A C-for-N substitution (C_N) in InSc2MgN (space group P4/mmm, No. 123) (1/8 substitution) was studied in HSE06, where its substitution energy equals 2.4 eV.